{"compound": "Sr2Pd2Sn", "space_group": "Fdd2", "method": "r²SCAN", "reflectance at a wavelength of 450 nm [%]": 47, "reflectance at a wavelength of 550 nm [%]": 53, "reflectance at a wavelength of 633 nm [%]": 60, "reflectance at a wavelength of 650 nm [%]": 61}
{"compound": "BiCeO₆Sr₂", "space_group": "P2₁/c, no. 14", "method": "r²SCAN", "reflectance at a wavelength of 450 nm [%]": 12, "reflectance at a wavelength of 550 nm [%]": 11, "reflectance at a wavelength of 633 nm [%]": 26, "reflectance at a wavelength of 650 nm [%]": 27}
{"compound": "LaSn₅", "space_group": "Immm, no. 71", "method": "r²SCAN", "reflectance at a wavelength of 450 nm [%]": 69, "reflectance at a wavelength of 550 nm [%]": 67, "reflectance at a wavelength of 633 nm [%]": 71, "reflectance at a wavelength of 650 nm [%]": 71}
{"compound": "BaBi₂Pd₂", "space_group": "I4/mmm, no. 139", "method": "r2SCAN+rVV10", "reflectance at a wavelength of 450 nm [%]": 40, "reflectance at a wavelength of 550 nm [%]": 52, "reflectance at a wavelength of 633 nm [%]": 51, "reflectance at a wavelength of 650 nm [%]": 52}